DFT results

- Sr<sub>2</sub>PdAuIn<sub>4</sub>(010) slab (space group Amm2), slab thickness = 6.8 Å: HSE06 (remark: doubtful: it includes the strain energy of another functional's geometry) surface energy σ 0.83 J m⁻²
- Ca<sub>2</sub>AsH(100) slab (space group P4/nmm), slab thickness = 6.5 Å: HSE06 surface energy σ 0.67 J m⁻²
- CsScGeBr<sub>6</sub> (space group P312): r2SCAN formation energy -1.66 eV/atom
- BaScAu(101) slab (space group P4/nmm), slab thickness = 12.1 Å: r2SCAN N(E) within ~0.2 eV of E<sub>F</sub> 1.381 states/eV per atom
- HfCuSi2 (space group P4/nmm), (100) surface, 3.7 Å film: r2SCAN work function φ 4.02 eV
- Sc<sub>3</sub>Pd<sub>2</sub>PtSn<sub>3</sub> (space group P-6): PBEsol formation energy -0.96 eV/atom
- Sc9SbGe6 (space group P1), middle pair: r2SCAN shortest Sb···Sb pair distance d<sub>min</sub> 3.820 Å
- Sc<sub>4</sub>AsSe<sub>4</sub>(001) slab (space group I4/m), slab thickness = 8.1 Å: BEEF-vdW N(E) within ~0.2 eV of E<sub>F</sub> 0.381 states/eV per atom